Crystal	System	Theory	Remark	ΔE$_{ads}$ per adsorbate (mean, 3.8 nm^-2, negative = exothermic) [eV]	ΔE$_{ads}$ per adsorbate (mean, 4.4 nm^-2, negative = exothermic) [eV]
adlayer of 1,5-cyclooctadiene on the Ru(0001) surface	1.59 nm² cell, cod: 1,5-cyclooctadiene	RPBE//rev-vdW-DF2	not checked against measurements; a forced packing, past saturation	1.02	2.15